{"formula": "Sn5PbTe6", "sg": "C2/m, #12", "case": "(010) surface, 6.7 Å film", "xc": "r²SCAN", "workfunction [eV]": 4.50}
{"formula": "Zn4Cu3Pt", "sg": "Pmma, #51", "case": "Ga-for-Zn substitution (Ga_Zn) (site 2 of 2), 1 in 16", "xc": "HSE03", "average DOS within approximately ±0.4 eV of the Fermi level [states/eV per atom]": 0.249}
{"formula": "Rb2CaSn2Se4", "sg": "C2/m", "case": "(100) surface, 7.7 Å film", "xc": "HSE06", "E_surf [J m⁻²]": 0.13}
{"formula": "YLa3Sb4", "sg": "Cmmm, #65", "case": "neutral Sb vacancy (V_Sb) (next to 5 La and 1 Y), 32-atom cell", "xc": "PBEsol", "average DOS within approximately ±0.4 eV of the Fermi level [states/eV per atom]": 0.316}